| formula | space group | system | functional | remark | isotropic hyperfine coupling constant of ¹⁷⁷Hf [MHz] | axial part (A∥ − A_iso)/2 of the ¹⁷⁷Hf hyperfine tensor [MHz] |
|---|---|---|---|---|---|---|
| monoclinic hafnium(IV) oxide | - | substitutional Nb on the Hf site neighboring a missing O atom (NbHf–VO), charge 0, spin 1/2, on the O site with 4 Hf at a mean 2.20 Å, about C1 symmetry, nucleus: Hf with 7 O at 2.04 to 2.24 Å, 3.4 Å from the atom with the most spin | r2SCAN on HSE06 geometries | hardly checked against measurements for such a metal; the isotropic part lacks core polarization | 13.2 | 0.21 |
| hafnium zirconate | Pc | substitutional N on the O site neighboring substitutional Sr on the Hf site (NO–SrHf), polar orthorhombic phase, Hf and Zr in alternate (001) planes, charge +2, spin 1/2, on the O site with 2 Hf and 1 Zr at a mean 2.11 Å, about C1 symmetry, nucleus: Hf with 7 O at 2.01 to 2.35 Å and 1 N at 2.65 Å, 2.65 Å from the atom with the most spin | DD-PBE0 on HSE06 geometries | the isotropic part lacks core polarization | 3.36 | 0.66 |